Q: What does r²SCAN give for orthorhombic Cu4 Ga1 La2 Sn1 Zn2 (C222)?
A: The DOS within ~0.2 eV of E$_F$ is 0.583 states/eV per atom.